Computed values

Formula & Case & Functional & Remark & Result \\
\hline
low-density a-InGaZnO₄ model with ρ = 4.75 g·cm⁻³ & Zn atom (neighbours O at 1.96, 1.97, 1.98 and 2.01 Å; nearest metal Zn at 2.89 Å; 5.02 Å from the defect) at an O vacancy (charge +1; the missing O was bonded to 2 In and 1 Ga; nearest metals Ga at 1.9 Å, In at 2.0 Å, In at 2.5 Å, Ga at 3.3 Å and In at 3.7 Å) & HSE06 on r2SCAN geometries & a learned potential made the glass; this form is never the stable one in HSE06 & Ns↑ − Ns↓ in the atom's PAW sphere 0.003 electrons; p contribution to the atom's net spin in its projector augmented-wave (PAW) sphere 0.003 electrons; d spin density integrated over the atom's PAW sphere 0.001 electrons \\
amorphous SiO₂ with 4.1×10¹⁴ OH/cm² & reaction O-H* + SiMe3(OEt) → O-SiMe2(OEt)* + CH4 (first ligand exchange), surface cell area 1.45 nm² & r2SCAN+rVV10 & one patch of a glass that a learned potential made & bond distance of the new Si-O bond in the product state 1.68 Å \\